Calculated properties

Compound & Symmetry & Case & Theory & Remark & Result \\
\hline
WO3 & P21/c, monoclinic & Mo atom occupying a W lattice site & DFT-HSE06 & further charges may be stable & transition level above valence band (0/-2) 2.53 eV; transition level below conduction band (0/-2) 0.55 eV \\
Na4CdU3N8 & R-3m, rhombohedral & Eu atom occupying a Na lattice site, site at 0 0 0, multiplicity 3, Wyckoff letter a & DFT-HSE06 & further charges may be stable & transition level above valence band (+2/0) 1.22 eV; transition level below conduction band (+2/0) 1.06 eV \\
Zn2Ge2As3P & C2, monoclinic & C atom occupying a P lattice site & r2SCAN with HSE06 band edges & - & transition level above valence band (0/-1) 0.02 eV; transition level below conduction band (0/-1) 1.33 eV \\
beta-LiAsSe2 & - & Co atom occupying a Li lattice site & r2SCAN with HSE06 band edges & further charges may be stable & transition level above valence band (+2/+1) 0.09 eV; transition level below conduction band (+2/+1) 1.19 eV; transition level above valence band (+1/0) 1.12 eV; transition level below conduction band (+1/0) 0.17 eV \\